First-principles data

aqueous Mo-O scission with HF as the etching species (MoO₂(OH)-OMoO₂OH cluster for MoO₃), 1 further explicit water, etchant at 1 mol/L, a path on which the metal first binds the new group
functional: r2SCAN-D4/SMD//B3LYP-D4
remark: this method missed its lab check; includes the metal's uptake of water; the metal may hold too few waters; forms with a further bridge, which can be much lower, were left out
Gibbs free energy of association of the separated reactants into the reactant complex at 25 °C: 11.2 kJ/mol
activation free energy ΔG‡ from the isolated reactants to TS1 at 25 °C (H transfer with formation of the Mo-F bond): 22.6 kJ/mol
relative Gibbs energy ΔG of the intermediate (bond uncleaved, incoming non-water group bound to the metal, 25 °C, separated reactants as zero): -24.5 kJ/mol
free energy of the product complex with respect to the isolated reactants at 25 °C: 16.8 kJ/mol